Simulation summary

Within r2SCAN+rVV10, an unsupported 8-cation-layer HfO2 (112) slab cleaved from the tetragonal P42/nmc phase (indexed with a = 3.6 Å, b = 3.6 Å, c = 5.2 Å, 3 × (O → NH) per 36 Å² on each surface) (remark: not checked against measurements) is found to have a mean cation–NH bond distance for 3-fold coordinated NH at the surface of 2.26 Å, an avg. NH Bader charge (at the surface, bound to 3 cations) of -1.23 e, a mean cation–NH2 bond distance for 2-fold coordinated NH2 at the surface of 2.38 Å, an avg. NH2 Bader charge (at the surface, bound to 2 cations) of -0.67 e, a mean surface M–(μ_3-O) bond distance of 2.12 Å and a ⟨q_Bader⟩ of surface O_3c of -1.33 e.

The reaction O(surface) + 2 HCl(g) → 2 Cl(surface) + H2O(g) on a-TiO2(101) (a = anatase), initially bare, with 5.2 O per nm² each replaced by 2 Cl (surface area of 1.16 nm² per cell) was studied in r2SCAN+rVV10 (remark: not checked against measurements), where its avg. reaction energy, zero to current coverage equals -0.74 eV and its mean reaction energy between 3.4 nm⁻² and this coverage equals -0.34 eV.

Within RPBE//rev-vdW-DF2, MoOCl4 adsorbed on Mo(110) precovered with 10.7 H per nm² (1.12 nm² cell) (remark: the same calculation in rev-vdW-DF2 missed its lab check on clean surfaces; an adsorbed state may be short-lived; it may split as it lands) is found to have a surface binding energy of the adsorbate, Eb (negative if bound) of -2.14 eV and an E_ads − E_ads(clean surface), positive if weaker of 1.75 eV.

A Ga atom (neighbours O at 1.80, 1.84 and 1.87 Å; H at 1.72 Å; nearest metal In at 3.15 Å; 1.72 Å from the defect) at an O vacancy holding one H (charge -1; as H on metal; the missing O was bonded to 2 In, 1 Ga and 1 Zn; nearest metals Zn at 1.9 Å, Ga at 2.0 Å, In at 2.6 Å, In at 2.8 Å and Ga at 3.2 Å) in amorphous InGaZnO4 with a low mass density of 5.53 g cm⁻³ was studied in LAK ΔSCF on r2SCAN geometries (remark: not checked against measurements; a learned potential made the glass; metals trap two of the electrons, and in HSE06 such forms are almost never as stable as charge +1; without the cell's charged background, about 0.2 eV higher per unit of positive charge), where its Ga 2p core-level binding energy shift relative to the Ga average in the defect-free film equals 0.25 eV.

Within r2SCAN+rVV10//rev-vdW-DF2, BH3 adsorbed on Cl-precovered Rh(111) with 7.0 Cl atoms per nm² (in-plane cell area 1.01 nm²) (remark: the same calculation in rev-vdW-DF2 missed its lab check on clean surfaces; the slab's lower magnetic state isn't used) is found to have a surface binding energy of the adsorbate, Eb (negative if bound) of -1.63 eV and an E_ads − E_ads(clean surface), positive if weaker of 1.42 eV.

SiMe2Cl2 adsorbed on Ru(0001), with a quarter layer of O in hcp hollows (2×2) (molecular adsorbate, areal density 0.99 nm⁻²) was studied in rev-vdW-DF2 (remark: at best metastable, as a reacted form is lower in r2SCAN+rVV10), where its length of the shortest adsorbate-to-surface Cl-Ru bond equals 2.57 Å.

Within B2GP-PLYP-D3(BJ)//ωB97X-D3(BJ), gaseous dioxane (name: 1,4-dioxane) is found to have an IP_vert of 9.20 eV and a first adiabatic ionization energy of 8.83 eV.

wurtzite GaN with Ca on 16.7% of the cation sites and Ti on 16.7% of the cation sites ((0001) film at 0% biaxial strain, one quasi-random Ga32Ca8Ti8N48 cell) was studied in LDA (remark: not checked against measurements), where its square of the thickness-mode electromechanical coupling factor kt equals 5.1 %.

Within r2SCAN molecular dynamics, the C primary knock-on atom (PKA) in SiC (P6_3mc, hexagonal) (4H polytype, PKA on one of the inequivalent sites with 4 Si nearest neighbors, 192-atom supercell at 0 K, recoil toward a bonded neighbor about 3° off that bond axis, 3° from the closest bond direction, 68° from the c axis, impact parameter 0.1 Å with the Si atom 1.9 Å ahead, single trajectory at a PKA energy of 42.8 eV) is found to have a final number of carbon vacancies (V_C) of 0.00, a final number of silicon vacancies (V_Si) of 1, a number of surviving interstitials, off-site atoms and antisites of 1, a N_repl (same-species replacements) of 1 and a distance between the initial and final positions of the primary knock-on atom (PKA) of 0.1 Å.

A surface N atom (bonded to 4 Ta, and to Si of the adsorbate; 0.3 Å above the adsorbate-free surface's top heavy atom) beside reacted SiHMe3 (split into C3H9Si (on N) and H (on Ta)) on adsorbate-free cubic-phase TaN(100) with structural distortion (surface coverage 0.65 nm⁻²) was studied in PBEsol ΔSCF on r2SCAN+rVV10 geometries (remark: its lab check passed, but had no case like this; the thin slab distorts; the surface is metastable, as it has a lower form; the slab is probably too thin, so it may be 0.4 eV off; other products may be lower), where its N 1s XPS peak position on a Fermi-referenced binding-energy scale calibrated with one measured line equals 398.29 eV and its nitrogen 1s core-electron binding energy shift (ΔCEBE) from the same level in the substrate equals -0.35 eV.

the gas-phase reaction Hf(SiCl3)(NMe2)3 → Hf(NMe2)3 + SiCl3 was studied in a collision-limit estimate on ωB97M(2)//PBE0-D3(BJ) (remark: not checked against measurements), where its common logarithm of an upper bound on the high-pressure-limit rate constant in s⁻¹ at 200 °C equals -18.6, its common logarithm of an upper bound on the high-pressure-limit rate constant in s⁻¹ at 300 °C equals -11.8 and its common logarithm of an upper bound on the high-pressure-limit rate constant in s⁻¹ at 400 °C equals -7.1.

Within transition-state theory on optB88-vdW//r2SCAN+rVV10, the reaction Ru(tmm)(CO)3 → Ru(tmm)(CO)2* + CO (Ru(tmm)(CO)3 = tricarbonyl(trimethylenemethane)ruthenium) at a full inhibitor layer of methanesulfonic acid (bound by MeSO3H + NH2* → CH3SO3* + NH3; 3.4 per nm²), less one molecule per cell, on amorphous Si3N4 with 4.3 NH2 and 4.3 NH per nm² (1.16 nm² cell, gas at 10 Pa) (remark: not checked against measurements; an unconfirmed saddle; its edge-sharing tetrahedra may be unusually reactive; one patch of a glass that a learned potential made; the slab has a lower form; with estimated vibrations) is found to have a log10(r_net / s⁻¹) per site at 150 °C, competing reactions neglected of -13.2, a log10(r_net / s⁻¹) per site at 250 °C, competing reactions neglected of -10.7 and a log10(r_net / s⁻¹) per site at 350 °C, competing reactions neglected of -9.0.

Within LAK on r2SCAN geometries, an O atom (bonded to 1 In and 3 Zn; 3.51 Å from the defect) at interstitial H (charge +1; as a hydroxyl; nearest metals Zn at 2.4 Å, Zn at 2.4 Å, In at 2.5 Å, Zn at 2.8 Å and In at 2.9 Å) in amorphous In-Ga-Zn oxide (In:Ga:Zn = 5:1:6) (remark: such values missed their lab check; a learned potential made the glass) is found to have a C_Q(¹⁷O) of -2.82 MHz.

A neutral Ge atom on Si's site in clean Si(001)-2×1, calculated in a cell of four dimers (in-plane supercell area of 1.18 nm²) was studied in r2SCAN+rVV10 (remark: its k-points omit Γ, so the gap may be too wide), where its highest occupied level of the slab (with Ge in the top atomic layer, relative to vacuum) equals -5.30 eV, its lowest unoccupied level of the slab (with Ge in the top atomic layer, relative to vacuum) equals -4.86 eV, its highest occupied level of the slab (with Ge in the second atomic layer, relative to vacuum) equals -5.34 eV and its lowest unoccupied level of the slab (with Ge in the second atomic layer, relative to vacuum) equals -4.87 eV.

Within rev-vdW-DF2//r2SCAN+rVV10, the reaction Hf(OCH3)3* + F* + Si(CH3)3(OCH3)(g) → Hf(OCH3)4* + SiF(CH3)3(g) at a top Hf atom (originally bonded to 6 F) on HfF4 (100) surface (surface area of 1.52 nm² per cell) (remark: not checked against measurements; a state may be metastable) is found to have an energy of reaction for ligand uptake of 0.06 eV.

Within HSE06, As incorporated on the Nb sublattice in ferroelectric LiNbO3 (R3c, rhombohedral) (remark: the host's gap is unsure) is found to have a (−2/0) transition level above the valence band of 3.60 eV and a (−2/0) transition level below the conduction band of 1.63 eV.

The complex formed by an O vacancy defect and N incorporated on the O sublattice in bixbyite In2O3 (charge state +1, C1 symmetry) was studied in r2SCAN, where its average N–In bond length over 3 bonds to the defect N equals 2.127 Å and its total spin magnetic moment equals 0 μ_B.

the decomposition of adsorbed SiH3I to adsorbed SiH2I and adsorbed H on silicon-terminated TiSi(210) (indexed with b < c < a) was studied in rev-vdW-DF2 (remark: it probably has a faster way to split), where its length of the breaking Si-H bond in the transition state equals 1.96 Å, its TS imaginary mode frequency with a frozen slab (absolute value) equals 567 cm-1, its q_Bader(ads) at the TS equals -0.87 e and its zero-point energy correction to the forward activation energy equals -0.07 eV.

Within LAK on r2SCAN geometries, an O atom (bonded to 1 In, 1 Ga and 2 Zn; 2.77 Å from the defect) at an O vacancy holding one H (charge +1; as H on metal; the missing O was bonded to 1 In and 3 Zn; nearest metals Zn at 2.0 Å, In at 2.1 Å, Zn at 2.4 Å, Zn at 2.5 Å and Zn at 3.4 Å) in amorphous In-Ga-Zn oxide (In:Ga:Zn = 3:1:2) (remark: such values missed their lab check; a learned potential made the glass) is found to have a C_Q(¹⁷O) of 2.49 MHz.

Within PBEsol ΔSCF on HSE06 geometries, the mean line of the regular Ga atoms inside the β-Ga2O3 in a stack of amorphous SiO2 film on a β-Ga2O3(001) substrate (remark: one small model of the interface) is found to have a difference of the Ga 2p binding energy from that of gaseous GaCl3 (the solid's counted from the valence band maximum of β-Ga2O3, and the gas's from the vacuum level) of -10.53 eV.

Within one-shot HSE06 on r2SCAN+rVV10 orbitals and geometries, a polar o-phase (Pca21) ZrO2 (111) film with 5 layers of metal ions and vacuum on both sides (spontaneous polarization along c, positive termination gains 1 Cl⁻ and negative termination gains 1 H⁺, both per 46 Å²) (remark: not checked against measurements; sensitive to the arrangement of H) is found to have an IP − IP_bare (each from the bulk valence band edge and averaged over both faces) of -0.34 eV.

Within r2SCAN ΔSCF, a Zn atom (neighbours O at 1.94, 1.98 and 2.12 Å; H at 1.66 Å; nearest metal Zn at 2.89 Å; 1.66 Å from the defect) at an O vacancy holding one H (charge +1; as H on metal; the missing O was bonded to 1 Ga and 2 Zn; nearest metals Zn at 1.7 Å, Zn at 1.8 Å, Ga at 2.6 Å, Zn at 3.1 Å and Ga at 3.2 Å) in non-crystalline In–Ga–Zn oxide with [In]:[Ga]:[Zn] = 1:1:2 (remark: not checked against measurements; a learned potential made the glass; without the cell's charged background, about 0.2 eV higher per unit of positive charge) is found to have a Zn 2p core-level binding energy shift relative to the Zn average in the defect-free film of 0.19 eV.

Within r2SCAN, MoSi2 (I4/mmm, tetragonal) (C11b-type structure, fully relaxed shear deformation in the (013)[100] system) is found to have a Cauchy shear stress at 20% shear strain of 30.4 GPa, a Cauchy shear stress at 21% shear strain of 30.2 GPa, a Cauchy shear stress at 21.9% shear strain of 29.8 GPa, a Cauchy shear stress at 22.8% shear strain of 28.6 GPa and a Cauchy shear stress at 24.5% shear strain of 23.4 GPa.

Within r2SCAN+rVV10, wurtzite GaN with Ca on 8.33% of the cation sites and Sn on 8.33% of the cation sites (stress-free, one quasi-random Ga40Ca4Sn4N48 cell) is found to have a mean in-plane Born effective charge of Ga (plane normal to c) of 2.66 e, an average Born effective charge of Ga along the c axis of 2.77 e, a mean in-plane Born effective charge of Ca (plane normal to c) of 2.17 e, an average Born effective charge of Ca along the c axis of 2.32 e, a mean in-plane Born effective charge of Sn (plane normal to c) of 3.27 e and an average Born effective charge of Sn along the c axis of 3.55 e.

the gas-phase dissociative electron attachment e⁻ + GeMe3(CH2tBu) → GeMe2(CH2tBu) + CH3⁻ was studied in PBE0-D3(BJ)//ωB97X-D3(BJ) (remark: not checked against measurements), where its 0 K thermochemical threshold energy equals 3.35 eV.

Within scalar-relativistic r2SCAN, an isolated neutral Na–Cd atom pair (energetically lowest electronic state obtained) is found to have a highest occupied molecular orbital energy at a separation of 3 Å of -3.03 eV.

an antiparallel bilayer of MgCl2 on H-MoTe2 in AbA BaC stacking (sites lettered from the bottom, anions in capitals, strained to a common lattice) was studied in r2SCAN+rVV10 (remark: not checked against measurements), where its vertical distance between the nearest atomic planes of adjacent layers equals 3.461 Å, its electrostatic potential difference (vacuum above minus vacuum below) equals 150.5 mV, its interlayer shear mode of rigid layers equals 16.7 cm-1, its rigid-layer compressional mode frequency equals 34.2 cm-1 and its 2D electron density lost by the bottom layer to the top layer equals -3.38 ×10¹² cm⁻².

Nb2Be17 (R-3m, rhombohedral) (DFT-r2SCAN optimised crystal structure) was studied in r2SCAN+SOC, where its resistivity–mean free path product for transport along a, constant-λ approximation equals 15.8 ×10⁻¹⁶ Ω m², its ρλ along the c axis at constant λ equals 14.1 ×10⁻¹⁶ Ω m² and its ρ·λ (constant-MFP model, with ρ taken as 3/Tr σ) equals 15.2 ×10⁻¹⁶ Ω m².

Within a collision-limit estimate on r2SCAN-D4//PBE0-D3(BJ) with Lindemann falloff, the gas-phase reaction AlH2(hfac) → AlH2 + hfac (hfac: hexafluoroacetylacetonate) (remark: not checked against measurements) is found to have a log10(k_max / s⁻¹) at 300 °C in 100 Pa N2, with k_max an upper bound on the rate constant of -31.1.

Within HSE06 on r2SCAN geometries, an O atom (bonded to 3 In and 1 Ga; 2.81 Å from the defect) at an O vacancy holding one H (charge -1; as H on metal; the missing O was bonded to 2 In and 2 Zn; nearest metals Zn at 1.5 Å, In at 2.1 Å, In at 2.2 Å, Zn at 2.4 Å and In at 3.4 Å) in amorphous In-Ga-Zn oxide (In:Ga:Zn = 2:1:1) (remark: such values missed their lab check; a learned potential made the glass; it may ionize in a larger cell; metals trap two of the electrons, and in HSE06 such forms are almost never as stable as charge +1) is found to have a C_Q(¹⁷O) of -3.80 MHz.

an adlayer of CH3C on the Si-terminated (111) surface of CoSi2 (in-plane cell area 1.12 nm²) was studied in RPBE//rev-vdW-DF2 (remark: not checked against measurements; lies above a mixture of thinner and denser layers in rev-vdW-DF2), where its mean reaction energy per adsorbate for forming the adlayer from CH4(g) and H2(g), at 1.8 nm⁻² equals 3.00 eV.

zinc blende GaP was studied in r2SCAN, where its direction-independent on-site spring constant k of gallium equals 10.9 eV/Å².